We ran r²SCAN+rVV10 with HSE06 band edges on a film of cubic barium oxide (100) on cubic copper niobium sulfide (100) and found that its valence offset (film less substrate) is 0.563 eV and its conduction offset (film less substrate) is 1.21 eV. When a film of rock-salt magnesium oxide (100) on C-type gadolinium oxide (110) is calculated with r²SCAN+rVV10 with HSE06 band edges (remark: 4f levels left out), the valence offset (film less substrate) is -0.111 eV and the conduction offset (film less substrate) is 1.19 eV. We ran r²SCAN+rVV10 with HSE06 band edges on Pnma SrSnO3(001) on Pbam Bi2Al4O9(100) and found that its valence offset (film less substrate) is -0.452 eV and its conduction offset (film less substrate) is -0.738 eV. When a film of rhombohedral CuRhO<sub>2</sub>(10-14) on cubic gallium phosphide (110) is calculated with r²SCAN+rVV10 with HSE06 band edges, the valence offset (film less substrate) is -0.536 eV and the conduction offset (film less substrate) is -0.457 eV. When a film of cubic zinc sulfide (110) on pyrochlore lutetium stannate (110) is calculated with r²SCAN+rVV10 with HSE06 band edges, the valence offset (film less substrate) is 1.57 eV and the conduction offset (film less substrate) is 0.518 eV. We ran r²SCAN+rVV10 with HSE06 band edges on a film of orthorhombic Sr<sub>3</sub>As<sub>4</sub>(110) on tetragonal InGaAs<sub>2</sub>(001) [zincblende (100)] and found that its valence offset (film less substrate) is -0.826 eV and its conduction offset (film less substrate) is -0.255 eV. When a film of cubic calcium fluoride (111) on rock-salt lithium fluoride (100) is calculated with r²SCAN+rVV10 with HSE06 band edges, the valence offset (film less substrate) is -0.148 eV and the conduction offset (film less substrate) is -2.50 eV. When a film of cubic argon(110) on C-type lutetium oxide (110) is calculated with r²SCAN+rVV10 with HSE06 band edges, the valence offset (film less substrate) is -5.21 eV and the conduction offset (film less substrate) is -0.511 eV. When Fm-3m SnTe(110) on F-43m InSb(110) is calculated with r²SCAN+rVV10 with HSE06 band edges, the valence offset (film less substrate) is 0.156 eV. When Fm-3m LiCl(100) on Cmcm CaSO4(010) is calculated with r²SCAN+rVV10 with HSE06 band edges, the valence offset (film less substrate) is 0.857 eV and the conduction offset (film less substrate) is 0.533 eV. When a film of orthorhombic antimony selenide (100) on orthorhombic lead zirconate (100) is calculated with r²SCAN+rVV10 with HSE06 band edges, the valence offset (film less substrate) is 0.675 eV and the conduction offset (film less substrate) is -1.52 eV. We ran r²SCAN+rVV10 with HSE06 band edges on a film of cubic cadmium sulfide (110) on orthorhombic lead zirconate (100), coincidence cell 2 and found that its valence offset (film less substrate) is -0.440 eV and its conduction offset (film less substrate) is -1.86 eV. We ran r²SCAN+rVV10 with HSE06 band edges on P4/nmm LaOF(001) on P4/nmm SrTiN2(001) and found that its valence offset (film less substrate) is -1.60 eV and its conduction offset (film less substrate) is 2.88 eV. When P4/nmm LaOBr(001) on P3121 Se(10-10) is calculated with r²SCAN+rVV10 with HSE06 band edges, the valence offset (film less substrate) is -2.16 eV and the conduction offset (film less substrate) is 1.29 eV. We ran r²SCAN+rVV10 with HSE06 band edges on a film of cubic magnesium selenide (100) on titanium dioxide (112) (I4<sub>1</sub>/amd) and found that its valence offset (film less substrate) is 2.44 eV and its conduction offset (film less substrate) is 1.38 eV. When Fm-3m ThO2(111) on P3121 BaZnO2(10-10) is calculated with r²SCAN+rVV10 with HSE06 band edges, the valence offset (film less substrate) is -0.906 eV and the conduction offset (film less substrate) is 1.14 eV. We ran r²SCAN+rVV10 with HSE06 band edges on a film of rock-salt potassium fluoride (100) on cubic lithium bromide (100) and found that its valence offset (film less substrate) is -2.42 eV and its conduction offset (film less substrate) is -0.155 eV. We ran r²SCAN+rVV10 with HSE06 band edges on a film of zinc-blende zinc telluride (110) on rhombohedral RbHoSe<sub>2</sub>(10-14) (remark: 4f levels left out) and found that its valence offset (film less substrate) is 0.501 eV and its conduction offset (film less substrate) is -0.0292 eV. We ran r²SCAN+rVV10 with HSE06 band edges on a film of trigonal silica(01-11) on tetragonal InGaAs<sub>2</sub>(100) [zincblende (110)] and found that its valence offset (film less substrate) is -3.77 eV and its conduction offset (film less substrate) is 3.54 eV. When R-3m YOF(0001) on P-3m1 ZrSe2(0001) is calculated with r²SCAN+rVV10 with HSE06 band edges, the valence offset (film less substrate) is -1.25 eV and the conduction offset (film less substrate) is 4.56 eV. When a film of cubic lithium chloride (100) on cubic silicon(100) is calculated with r²SCAN+rVV10 with HSE06 band edges, the valence offset (film less substrate) is -3.64 eV and the conduction offset (film less substrate) is 3.14 eV. We ran r²SCAN+rVV10 with HSE06 band edges on a film of tetragonal lanthanum oxychloride (001) on cubic barium stannate (100), coincidence cell 2 and found that its valence offset (film less substrate) is -1.45 eV and its conduction offset (film less substrate) is 1.56 eV. We ran r²SCAN+rVV10 with HSE06 band edges on a film of rock-salt lithium fluoride (100) on rhombohedral copper aluminum oxide (11-20), coincidence cell 2 and found that its valence offset (film less substrate) is -4.72 eV and its conduction offset (film less substrate) is 3.63 eV. We ran r²SCAN+rVV10 with HSE06 band edges on a film of trigonal hafnium disulfide (0001) on trigonal tin disulfide (0001), coincidence cell 2 and found that its valence offset (film less substrate) is 0.486 eV and its conduction offset (film less substrate) is 0.0489 eV. When a film of cubic cesium bromide (110) on silicon carbide (110) (F-43m) is calculated with r²SCAN+rVV10 with HSE06 band edges, the valence offset (film less substrate) is -2.10 eV and the conduction offset (film less substrate) is 1.25 eV. We ran r²SCAN+rVV10 with HSE06 band edges on a film of cubic barium sulfide (100) on cubic barium telluride (100) and found that its valence offset (film less substrate) is -0.870 eV and its conduction offset (film less substrate) is 0.152 eV. We ran r²SCAN+rVV10 with HSE06 band edges on a film of cubic barium telluride (100) on rhombohedral SrZrN<sub>2</sub>(10-14) and found that its valence offset (film less substrate) is -0.373 eV and its conduction offset (film less substrate) is 0.524 eV. We ran r²SCAN+rVV10 with HSE06 band edges on a film of orthorhombic BaB<sub>2</sub>Se<sub>6</sub>(001) on orthorhombic La<sub>2</sub>TiO<sub>5</sub>(001) and found that its valence offset (film less substrate) is 1.30 eV and its conduction offset (film less substrate) is -1.20 eV. We ran r²SCAN+rVV10 with HSE06 band edges on a film of cubic cadmium telluride (110) on cubic ScAuSn(110) and found that its valence offset (film less substrate) is -1.47 eV and its conduction offset (film less substrate) is -0.332 eV. When a film of tetragonal bismuth oxychloride (001) on monoclinic zirconium trisulfide (001) is calculated with r²SCAN+rVV10 with HSE06 band edges, the valence offset (film less substrate) is -1.56 eV and the conduction offset (film less substrate) is -0.168 eV. When a film of cubic strontium fluoride (110) on cubic calcium sulfide (100) is calculated with r²SCAN+rVV10 with HSE06 band edges, the valence offset (film less substrate) is -5.25 eV and the conduction offset (film less substrate) is 0.424 eV. When Fm-3m MgO(100) on Pm-3m PbTiO3(100) is calculated with r²SCAN+rVV10 with HSE06 band edges, the valence offset (film less substrate) is -1.04 eV and the conduction offset (film less substrate) is 2.94 eV.